Calculated properties

wurtz-stannite Ag2CdS4Sn, CB electrons
functional: r2SCAN with spin–orbit coupling
remark: The undoped crystal's own electrons and holes change the coefficient by 10 μV/K or more up to 10¹⁸ per cm³ at 900 K, and the second set's often at heavier doping and lower temperature too. Those values hang on the gap, and on giving electrons and holes the same relaxation time. r2SCAN usually makes a gap too narrow. HSE06 gives these bands a gap of 1.41 eV
Seebeck coefficient at 600 K (doping 1e+18 per cm³): -343 μV/K
Seebeck coefficient at 600 K (doping 1e+19 per cm³): -163 μV/K
Seebeck coefficient at 600 K (doping 1e+20 per cm³): -54 μV/K

F3InMg [C2/m], CB electrons
functional: HSE06 with spin–orbit coupling
Seebeck coefficient at 600 K (doping 1e+18 per cm³): -673 μV/K
Seebeck coefficient at 600 K (doping 1e+19 per cm³): -475 μV/K
Seebeck coefficient at 600 K (doping 1e+20 per cm³): -281 μV/K
Seebeck coefficient at 600 K (doping 1e+21 per cm³): -104 μV/K

Ba2O7V2 [C2/m], p-type transport
functional: r2SCAN with spin–orbit coupling
Seebeck coefficient at 600 K (doping 1e+18 per cm³): 787 μV/K
Seebeck coefficient at 600 K (doping 1e+19 per cm³): 588 μV/K
Seebeck coefficient at 600 K (doping 1e+20 per cm³): 391 μV/K
Seebeck coefficient at 600 K (doping 1e+21 per cm³): 198 μV/K

MgP4 [P21/c], holes
functional: r2SCAN with spin–orbit coupling
remark: The undoped crystal's own electrons and holes change the coefficient by 10 μV/K or more up to 10¹⁹ per cm³ at 900 K, and the second set's often at heavier doping and lower temperature too. Those values hang on the gap, and on giving electrons and holes the same relaxation time. r2SCAN usually makes a gap too narrow. HSE06 gives these bands a gap of 1.20 eV
Seebeck coefficient at 600 K (doping 1e+18 per cm³): 618 μV/K
Seebeck coefficient at 600 K (doping 1e+19 per cm³): 425 μV/K
Seebeck coefficient at 600 K (doping 1e+20 per cm³): 251 μV/K
Seebeck coefficient at 600 K (doping 1e+21 per cm³): 99 μV/K